First-principles data

Formula  Space group  Case  Theory  Remark  Result
RuIr2Co  I-4m2, no. 119  -  PBEsol  -  D(E) averaged from about 0.4 eV below to about 0.4 eV above E_F 1.238 states/eV per atom
TiCuAl6  P4/mmm, no. 123  -  HSE06  -  D(E) averaged from about 0.4 eV below to about 0.4 eV above E_F 0.411 states/eV per atom
In3S4  I4_1/amd, no. 141  Ni substitutional on In (6-fold site), on 1 of 12 sublattice sites  r2SCAN  -  D(E) averaged from about 0.4 eV below to about 0.4 eV above E_F 0.168 states/eV per atom; spin polarization P close to the Fermi level -27.14 %
ZrAsS  C2/m, no. 12  neutral S vacancy, 30-atom supercell  rMS-RPBEl  -  D(E) averaged from about 0.4 eV below to about 0.4 eV above E_F 0.219 states/eV per atom
Zr4CoPd  P4/mcc, no. 124  -  HSE12  -  D(E) averaged from about 0.4 eV below to about 0.4 eV above E_F 0.709 states/eV per atom
WC-type RuB  -  -  MS1  -  D(E) averaged from about 0.4 eV below to about 0.4 eV above E_F 0.272 states/eV per atom
WNi3  Pm-3n, no. 223  Pt substitutional on Ni, with 8.33% platinum  r2SCAN  -  D(E) averaged from about 0.4 eV below to about 0.4 eV above E_F 0.383 states/eV per atom
Hf3S4Te2  P3m1, no. 156  neutral Hf vacancy (site 2 of 3), 36-atom supercell  HSE06+D3(BJ)  doubtful: the cell, or its vacuum, may be too small for this result  D(E) averaged from about 0.4 eV below to about 0.4 eV above E_F 0.102 states/eV per atom
Pd3Sb2S2  I2_13, no. 199  -  HSE06  -  D(E) averaged from about 0.4 eV below to about 0.4 eV above E_F 0.210 states/eV per atom
Al2PAs  R-3m, no. 166  neutral As vacancy, 32-atom supercell  r2SCAN  -  D(E) averaged from about 0.4 eV below to about 0.4 eV above E_F 0.196 states/eV per atom
NiAs-type ScTe  -  Mn substitutional on Sc, on 1 of 18 sublattice sites  r2SCAN  -  D(E) averaged from about 0.4 eV below to about 0.4 eV above E_F 0.694 states/eV per atom; spin polarization P close to the Fermi level -4.26 %; maximum site-projected spin moment 4.090 μB
Ca4Cu3Al  Pmm2, no. 25  Li substitutional on Cu (site 1 of 3), on 1 of 12 sublattice sites  HSE06  -  D(E) averaged from about 0.4 eV below to about 0.4 eV above E_F 0.554 states/eV per atom